Computed values

We ran DD-PBE0 on HSE06 geometries on Ta on Hf's site next to Y on Hf's site in HfO2 in Pca21 (charge -1, spin 1/2, about C1 symmetry, nucleus: Hf with 7 O at 2.03 to 2.24 Å, 3.39 Å from the atom with the most spin) (remark: hardly checked against measurements for such a metal; the electron may be partly the host's own; the isotropic part lacks core polarization) and found that its A_iso(¹⁷⁷Hf) is 8.21 MHz and its ¹⁷⁷Hf dipolar HFC A_dip (A∥ = A_iso + 2A_dip) is -0.30 MHz.